{"compound": "Eu2Cu(SO4)2(TeO3)2", "space_group": "P-1", "method": "r2SCAN meta-GGA", "24 component of the elastic stiffness tensor in Voigt notation [GPa]": 0.2, "25 component of the elastic stiffness tensor in Voigt notation [GPa]": -5.4, "26 component of the elastic stiffness tensor in Voigt notation [GPa]": -0.6, "34 component of the elastic stiffness tensor in Voigt notation [GPa]": 0.5, "35 component of the elastic stiffness tensor in Voigt notation [GPa]": -6.9, "36 component of the elastic stiffness tensor in Voigt notation [GPa]": 13.7}
{"compound": "Hf-Rh-Cu-Al compound Hf3Rh2CuAl3", "space_group": "P-62m", "method": "r2SCAN meta-GGA", "remark": "metallic, and in good metals electrons carry most of the heat", "bulk modulus divided by modulus of rigidity": 2.08, "speed of sound (longitudinal) [km/s]": 5.15, "transverse speed of sound [km/s]": 2.79, "average acoustic velocity [km/s]": 3.11, "T_Debye [K]": 363, "theoretical minimum κL [W/m·K]": 0.92}
{"compound": "Cr-Ni-Rh-Ir compound CrNiRhIr", "space_group": "Pmm2", "method": "r2SCAN meta-GGA", "volume per atom [Å3/atom]": 12.9}
{"compound": "Na4SrSb2 (sodium strontium antimonide)", "space_group": "R-3m", "method": "r2SCAN+rVV10 shifted to the HSE06 gap", "calculated blueshift of the absorption onset from the bandgap [eV]": 0.14, "direct absorption onset at α = 10 μm⁻¹ [eV]": 2.26, "direct optical absorption coefficient α at λ = 589 nm [per μm]": 6.7, "η_max of an ideal 0.5 μm thick solar cell (direct transitions only) [%]": 29.2}
{"compound": "Ca2Ir2Ga3Sn", "space_group": "Cm", "method": "r2SCAN meta-GGA", "resistivity–mean free path product along the worst axis [×10⁻¹⁶ Ω m²]": 30.8}
{"compound": "ordered TaW2.5Mo0.5", "space_group": "Pbam", "method": "r2SCAN meta-GGA", "unsigned quadrupole coupling constant (QCC) of Mo [MHz]": 0.987, "highest Mo NQR frequency [MHz]": 0.273}
{"compound": "BaSrMgAsP", "space_group": "Cmc21", "method": "r2SCAN+rVV10", "closest Mg–P contact distance [Å]": 2.60, "closest Mg–As contact distance [Å]": 2.79, "closest Sr–P contact distance [Å]": 3.01, "closest Ba–P contact distance [Å]": 3.14}
{"compound": "YNiGa2Al2", "space_group": "Cmcm", "method": "r2SCAN meta-GGA", "remark": "metallic, and in good metals electrons carry most of the heat", "bulk modulus divided by modulus of rigidity": 1.62, "speed of sound (longitudinal) [km/s]": 5.62, "transverse speed of sound [km/s]": 3.27, "average acoustic velocity [km/s]": 3.63, "T_Debye [K]": 420, "theoretical minimum κL [W/m·K]": 1.0}
{"compound": "Zr-Ti-Cu-Ga compound ZrTiCuGa", "space_group": "F-43m", "method": "r2SCAN meta-GGA", "magnetic moment [μB per atom]": 0.00}
{"compound": "GeSeBr", "space_group": "C2/m", "method": "r2SCAN+rVV10", "average Ge Bader charge [e]": 0.91, "average Se Bader charge [e]": -0.50, "average Br Bader charge [e]": -0.41}
{"compound": "Ni-Zn-Ga compound Ni5Zn4Ga", "space_group": "P4/mmm", "method": "r2SCAN meta-GGA", "volume per atom [Å3/atom]": 11.7}
{"compound": "Li3Cu2F7 (lithium copper fluoride)", "space_group": "Cmc21", "method": "r2SCAN meta-GGA", "enthalpy of formation [eV atom⁻¹]": -2.47}
{"compound": "NaBBr3", "space_group": "P21/c", "method": "r2SCAN+rVV10", "m*_DOS (electrons) [m_e]": 1.1, "NC (300 K) [per cm³]": 3e+19, "spacing of the two lowest CBs [eV]": 0.20, "effective hole mass [m_e]": 3.5, "valence band DOS mass [m_e]": 6.5, "Nv at room temperature [per cm³]": 4.2e+20}
{"compound": "Ti2Rh3Zn", "space_group": "P-3m1", "method": "r2SCAN meta-GGA", "remark": "elastically unstable", "ρ [g/cm3]": 9.17}
{"compound": "Pb2PoS", "space_group": "R-3m", "method": "r2SCAN+rVV10", "effective mass of holes in the a–b plane [m_e]": 0.15, "m*h,∥c [m_e]": 0.18}
{"compound": "Ca-Au-Zn compound Ca5Au2Zn", "space_group": "I4/mcm", "method": "r2SCAN meta-GGA", "average Ca Bader charge [e]": 1.26, "average Au Bader charge [e]": -1.94, "average Zn Bader charge [e]": -2.42}
{"compound": "AgNiO(AsO4)", "space_group": "P-1", "method": "r2SCAN+U", "E(VB) − E(VB−1) in the spin channel of the valence-band maximum [eV]": 0.12}
{"compound": "Sb5Se8", "space_group": "F-43m", "system": "121Sb Mössbauer spectrum", "method": "r2SCAN+rVV10", "mean IS (vs. InSb) [mm/s]": -6.49}
{"compound": "K4Re2OCl10", "space_group": "I4/mmm", "method": "r2SCAN+rVV10", "E(VB) − E(VB−1) in the spin channel of the valence-band maximum [eV]": 0.00}
{"compound": "tetragonal Mn2Sb", "space_group": "P4/nmm", "method": "r2SCAN meta-GGA", "Sb atomic magnetic moment μ(Sb) [μ_B]": 0.04}
{"compound": "Cm(OH)2Cl", "space_group": "P21/m", "method": "r2SCAN meta-GGA", "M_tot [μB per formula unit]": 0.00}
{"compound": "CaCoRuB2", "space_group": "I-4m2", "system": "99Ru Mössbauer spectrum", "method": "r2SCAN meta-GGA", "ruthenium isomer shift referenced to metallic ruthenium [mm/s]": 0.06, "quadrupolar coupling constant at the Ru nucleus [mm/s]": 1.04, "EFG Vzz (Ru) [×10²¹ V/m²]": 13.5, "asymmetry parameter of the electric field gradient at Ru": 0.00}
{"compound": "Sb2Se2S", "space_group": "R3m", "method": "r2SCAN+rVV10", "G-modulus [GPa]": 21.5, "Young's modulus E [GPa]": 53.8, "Poisson's ratio": 0.25, "ρ [g/cm3]": 5.49, "bulk modulus of elasticity [GPa]": 32.3, "universal anisotropy index A^U": 1.4}
{"compound": "Hf6ZnSn2", "space_group": "P-62m", "method": "r2SCAN meta-GGA", "unscreened Drude ħω_p [eV]": 3.15, "minimum unscreened plasma energy over polarizations [eV]": 1.91, "lowest plasmon energy [eV]": 16.25, "percentage of solar radiation absorbed by an opaque slab [%]": 47, "visible light transmittance of a 10 nm film [%]": 23, "width of the photon-energy range with hyperbolic dispersion [eV]": 0.00}
{"compound": "beta1-NiZn", "space_group": "P4/mmm", "method": "r2SCAN meta-GGA", "bulk modulus K [GPa]": 171}
{"compound": "Ti2Ni-type Hf2Pt", "method": "r2SCAN meta-GGA", "G-modulus [GPa]": 72.8, "Young's modulus E [GPa]": 190, "Poisson's ratio": 0.30, "ρ [g/cm3]": 15.2, "bulk modulus of elasticity [GPa]": 161, "universal anisotropy index A^U": 0.02}
{"compound": "Ta3AuC2", "space_group": "P63/mmc", "method": "r2SCAN meta-GGA", "reflectance at 450 nm [%]": 50, "reflectance at 550 nm [%]": 60, "reflectance at 633 nm [%]": 61, "reflectance at 650 nm [%]": 61}
{"compound": "Ni-Pd-Pt compound NiPd2Pt2", "space_group": "I4/mmm", "method": "r2SCAN meta-GGA", "reflectance at 450 nm [%]": 66, "reflectance at 550 nm [%]": 71, "reflectance at 633 nm [%]": 74, "reflectance at 650 nm [%]": 74}
{"compound": "Cr-Co-Ru compound CrCo2Ru", "space_group": "P4/mmm", "system": "99Ru Mössbauer spectrum", "method": "r2SCAN meta-GGA", "ruthenium isomer shift referenced to metallic ruthenium [mm/s]": 0.04, "quadrupolar coupling constant at the Ru nucleus [mm/s]": -0.41, "EFG Vzz (Ru) [×10²¹ V/m²]": -5.26, "asymmetry parameter of the electric field gradient at Ru": 0.00}
{"compound": "RbTeSe", "space_group": "C2", "method": "r2SCAN+rVV10 shifted to the HSE06 gap", "589 nm refractive index for polarization 11° off the c-axis": 2.52, "RI at 589 nm (along b)": 3.31, "n(589 nm) at 28° from the a axis": 3.52}
{"compound": "Y4AlS3 (yttrium aluminum sulfide)", "space_group": "Cmmm", "method": "r2SCAN meta-GGA", "closest Y–S contact distance [Å]": 2.78, "closest Y–Al contact distance [Å]": 2.85}
{"compound": "Fe2IrB (iron iridium boride)", "space_group": "Cmcm", "method": "r2SCAN meta-GGA", "volume per atom [Å3/atom]": 10.8}